Computed values

r2SCAN+rVV10 gives a surface C atom (bonded to 3 H, and to N of the adsorbate; 2.3 Å above the adsorbate-free surface's top heavy atom) beside reacted Sn(NMe2)4 (split into C7H21N3Sn (with CH3 from the slab, with no bond to the surface) and C2H6N (on Si)) on α-cristobalite SiO2(101) with 4.9 Si-CH3 per nm² (coverage 0.61 per nm²) (remark: other products may be lower) a smallest bonded C–H distance of 1.09 Å, a length of the longest carbon–hydrogen bond of 1.10 Å and a substrate–adsorbate bond distance d(C–N) of 1.46 Å. r2SCAN+rVV10 predicts that a C atom (bonded to 3 H and O) of intact adsorbed SiMe3(OMe) on pristine Ru(0001) (coverage 0.99 × 10¹⁴ cm⁻²) has a smallest bonded C–H distance of 1.09 Å, a length of the longest carbon–hydrogen bond of 1.10 Å, a r(C-O) of 1.44 Å and a height h above the top non-H atom of the adsorbate-free slab of 2.8 Å.